SrGe3 (Pm-3m) / PBEsol / formation energy: -0.2 eV atom⁻¹
Sc2BCl2 (P-3m1) / r2SCAN+rVV10 / cell volume per atom: 19 Å³/atom
CdMgCs2Cl6 (P-3m1) / r2SCAN+rVV10 / cell volume per atom: 28 Å³/atom
NaCd3 (Pm-3m) / r2SCAN / r2SCAN square-wire resistivity ρ (w = 8 nm, T = 300 K): 19.9 μΩ-cm